| formula | symmetry | system | method | remark | result |
|---|---|---|---|---|---|
| Be8PO7 | Cc | middle pair | TPSS | - | computed widest gap near the Fermi level 3.611 eV; computed gap between filled and empty levels 0.774 eV |
| SbS<sub>2</sub> | - | substitutional tellurium on the sulfur site (TeS) (next to 1 Sb) in a sheet, 1/20 substitution | HSE03 | doubtful: the cells may differ in a second way, such as a distortion that only some of them made, so their differences needn't come from the stated change | computed widest gap near the Fermi level 1.944 eV; computed gap between filled and empty levels 1.944 eV |
| Zn<sub>2</sub>Ag<sub>6</sub>Au | - | slab cut parallel to the (110) plane, thickness: approx. 11 Å, indexing: ordered cell, substitution: Cu for outermost Ag | DFT (LDA) | - | density of states within about 0.2 eV of the Fermi level 0.255 states/eV per atom |
| AlGa<sub>5</sub>N<sub>6</sub> | No. 6 | neutral vacancy on the gallium sublattice (VGa) (site 5 of 5), 24-atom simulation cell | AM05 | doubtful: the moment doesn't fit the electron count, so bands are partly filled on this k-mesh | net spin moment of the cell 1.784 μB; largest spin moment on one atom 0.418 μB |
| Zr<sub>2</sub>Hf<sub>3</sub>S<sub>2</sub>Se<sub>8</sub> | No. 8 | nanosheet, 1-layer slab | rVV10 | - | electron affinity 5.17 eV |
| HgCdBeS<sub>3</sub>(11-20) surface | No. 156 | film thickness 5.8 Å | DFT-HSE06 | - | computed smallest direct gap 2.730 eV |
| Tl2O2ClBr | Pmm2 | sheet, 2 layers | rVV10 | - | cleavage energy 0.29 J/m² |
| Ta4Mo3WN4 | I4mm | - | WC | doubtful: it includes the strain energy of another functional's geometry | energy of formation -1.02 eV per atom |
| ScSbSe3 | - | Pb substituting for Sb in a sheet, 1 in 4 | r2SCAN+rVV10 | doubtful | work function 6.04 eV |
| Cd4ZnSe5 | R3m | (11-20) surface, 4.2 Å film | PET-OMat-S (machine-learned potential) | - | surface energy 0.20 J/m² |
| CaCo6As4 | P-6m2 | Rh substituting for Co (11-fold site), 1 in 18 | SOGGA | - | density of states within about 0.4 eV of the Fermi level 0.677 states/eV per atom |
| Fr3KBrCl3 | Amm2 | - | DFT-r2SCAN | - | elastic Debye temperature 113.4 K |